{"compound": "NbMo3Be3", "space_group": "P-6m2", "method": "r2SCAN+rVV10", "net magnetic moment [μB/atom]": 0.00}
{"compound": "perovskite LuCrO3", "method": "GGA-PBE", "net magnetic moment [μB/atom]": 0.00}
{"compound": "LaSbAs", "space_group": "P4/nmm, no. 129", "method": "GGA-PBE", "net magnetic moment [μB/atom]": 0.00}
{"compound": "LiPd2F5", "space_group": "Cc", "method": "r²SCAN", "net magnetic moment [μB/atom]": 0.00}
{"compound": "KCu4S4", "space_group": "I4/mmm", "method": "r²SCAN", "net magnetic moment [μB/atom]": 0.00}
{"compound": "RhSn4", "space_group": "R-3m", "method": "GGA-PBE", "net magnetic moment [μB/atom]": 0.00}
{"compound": "CrSbO4", "space_group": "P2_1/c, no. 14", "method": "r2SCAN+U", "net magnetic moment [μB/atom]": 0.00}
{"compound": "LiV4O5", "space_group": "I4/m", "method": "r²SCAN", "net magnetic moment [μB/atom]": 0.00}
{"compound": "KI3", "space_group": "C2/m, no. 12", "method": "GGA-PBE", "net magnetic moment [μB/atom]": 0.00}
{"compound": "Be6AsP3", "space_group": "P4_2/nmc, no. 137", "method": "r2SCAN+rVV10", "net magnetic moment [μB/atom]": 0.00}
{"compound": "K2ZnSnSe4", "space_group": "I-42m, no. 121", "method": "r2SCAN+rVV10", "net magnetic moment [μB/atom]": 0.00}
{"compound": "V4HO5", "space_group": "P2/c, no. 13", "method": "r2SCAN+U", "net magnetic moment [μB/atom]": 0.00}
{"compound": "Mg5PbBi2", "space_group": "R3m, no. 160", "method": "r²SCAN", "net magnetic moment [μB/atom]": 0.00}
{"compound": "MgMnSn", "space_group": "P4/nmm, no. 129", "method": "r²SCAN", "net magnetic moment [μB/atom]": 0.00}
{"compound": "CsLi(ClO4)2", "space_group": "C2, no. 5", "method": "HSE", "net magnetic moment [μB/atom]": 0.00}
{"compound": "Cs2CdI4", "space_group": "C222_1, no. 20", "method": "r2SCAN+rVV10", "net magnetic moment [μB/atom]": 0.00}
{"compound": "HfIBr2", "space_group": "C2/m, no. 12", "method": "HSEsol", "net magnetic moment [μB/atom]": 0.00}
{"compound": "CrI2", "space_group": "Pbcn, no. 60", "method": "r2SCAN+rVV10", "net magnetic moment [μB/atom]": 1.33}
{"compound": "ilmenite-type ZnSnO3", "method": "r2SCANh", "net magnetic moment [μB/atom]": 0.00}
{"compound": "Cu2SiTe3", "space_group": "C222_1, no. 20", "method": "r²SCAN", "net magnetic moment [μB/atom]": 0.00}
{"compound": "Cs2HfW3O12", "space_group": "R-3m, no. 166", "method": "r²SCAN", "net magnetic moment [μB/atom]": 0.00}
{"compound": "BaLu2ZnO5", "space_group": "Pnma, no. 62", "method": "r²SCAN", "net magnetic moment [μB/atom]": 0.00}
{"compound": "Pd3US4", "space_group": "Pm-3n", "method": "r²SCAN", "net magnetic moment [μB/atom]": 0.31}
{"compound": "FeGaN2", "space_group": "I-42d, no. 122", "method": "r²SCAN", "net magnetic moment [μB/atom]": 0.00}